Calculated properties

* amorphous In-Zn mixed oxide with a molar In-to-Zn ratio of 5:1, O atom (bonded to 3 In and 1 Zn at 1.91 to 2.23 Å), no defects, quench #6: r2SCAN meta-GGA (remark: such values missed their lab check; a learned potential made the glass; the sign means little, as η is near 1) NQCC C_Q for ¹⁷O 0.72 MHz, quadrupolar asymmetry parameter η_Q 0.90
* Si(111), with one OH on each top Si atom, ordered monolayer of the silanetriol C8H20O3Si (O-H* + R-Si(OH)3 → O-Si(OH)2R* + H2O, R = octyl): BEEF-vdW on rev-vdW-DF2 geometries (remark: not checked against measurements; the silanes aren't cross-linked; a small difference, which magnifies errors) ΔE per added molecule (3.13 → 3.91 molecules/nm², ΔE < 0 favorable) 0.0 eV